Calculated properties

NiPdAs (space group P-62m); GGA-PBE; unit-cell edge length a: 6.994 angstrom; lattice parameter c: 3.027 angstrom; density: 9.326 g/cm3; average nearest-neighbor distance: 2.514 angstrom [experiment: NiPdAs (majakite): density = 10.5 g/cm³ (calculated from cell, X-ray)]
Hf2O6Ti (space group P-3m1); r²SCAN; volume: 10.3 Å^3/atom
AlB2Sb3 (space group P-6m2); PBE+D3(BJ); unit-cell edge length a: 3.705 angstrom; lattice parameter c: 22.13 angstrom; density: 5.224 g/cm3; average nearest-neighbor distance: 2.242 angstrom
Ba2HgZnO4 (space group P4/mmm), -2% biaxial strain in the (001) plane; PBE+D3; energy difference ΔE with respect to the unstrained lattice: 7.141 meV atom⁻¹; average in-plane normal stress (+ tensile, − compressive): -3.275 GPa
In2O6SiZn (space group R-3), biaxially strained by +2% in the (0001) plane; GGA-PBE; energy difference ΔE with respect to the unstrained lattice: 9.811 meV atom⁻¹; average in-plane normal stress (+ tensile, − compressive): 7.387 GPa
Al4As3In3Sb4 (space group R3m), in the In3Ga4As3Sb4 lattice; GGA-PBE; calculated band gap: 0.00 eV
C15 ZrMo2 (space group Fd-3m), +1.6% biaxial strain in the (001) plane, other dimensions held; EAM (force field); energy difference ΔE with respect to the unstrained lattice: 14.78 meV atom⁻¹; average in-plane normal stress (+ tensile, − compressive): 7.957 GPa
Ag3Ni (space group P4/mmm), uniaxial [110] strain of -1%; MACE-MPA-0 (machine-learned potential) (remark: without LO-TO splitting); highest optical phonon frequency at Γ: 179 cm-1
ordered TiS1.75Te0.25 (space group Pm); LDA; near-Fermi-level density of states (DOS, window half-width ≈ 0.4 eV): 0.493 states/eV per atom
ordered Sc0.75Al0.25N (space group P4/mmm); GGA-PBEsol; density: 4.287 g/cm3; average nearest-neighbor distance: 2.118 angstrom; unit-cell edge length a: 3.111 angstrom; lattice parameter c: 8.718 angstrom; average Al-site bond length (6 nearest neighbors): 2.158 angstrom
Sr2CuO2Br2 (space group I4/mmm), -2.4% biaxial strain in the (100) plane; PBE+D4; near-Fermi-level density of states (DOS, window half-width ≈ 0.2 eV): 0.135 states/eV per atom; energy difference ΔE with respect to the unstrained lattice: 6.036 meV atom⁻¹; average in-plane normal stress (+ tensile, − compressive): -2.147 GPa
MnCoS (space group F-43m), at 6 GPa; GGA-PBEsol; unit-cell edge length a: 5.285 angstrom; density: 6.567 g/cm3; average nearest-neighbor distance: 2.288 angstrom; distance from manganese to the closest atom in its first coordination shell: 2.288 angstrom; longest Mn–neighbour distance in the first coordination sphere: 2.288 angstrom; ΔV/V_0: -3.380 %
NbSn2 (space group Fddd), in the VSn2 lattice; GGA-PBE; average nearest-neighbor distance: 2.804 angstrom; average Nb-site bond length (10 nearest neighbors): 2.836 angstrom
HfSTe, sheet, -1% biaxial strain in its plane; GGA-PBEsol; near-Fermi-level density of states (DOS, window half-width ≈ 0.2 eV): 0.266 states/eV per atom; energy difference ΔE with respect to the unstrained lattice: 2.233 meV atom⁻¹; mean in-plane 2D stress (positive = tensile): -0.723 N/m
NiPd (space group R-3m), uniaxial [11-20] strain of -1.5%; GGA-PBEsol; magnetization M: 0.51 μB per atom
Pb5SnS4Se2 (space group C2/m); GGA-PBE (remark: doubtful: the gap is so narrow that the bands may be inverted); electron band mass: 0.13 m_e